| Compound | Space group | Method | Remark | Result |
|---|---|---|---|---|
| tetragonal MgLaNO | P4/mmm | DFT (PBEsol) | - | volume per atom 15.1 A^3/atom |
| rhombohedral In4Al3P2Sb5 | R3m | MACE-MPA-0 (machine-learned potential) | - | ΔE_f -0.14 eV/atom |
| Al5N2P3 | R3m | r2SCAN meta-GGA | - | volume per atom 16.1 A^3/atom |
| orthorhombic Ba2In2AgAuSe2Te4 | Amm2 | r2SCAN meta-GGA | doubtful: it includes the strain energy of another functional's geometry | ΔE_f -0.89 eV/atom |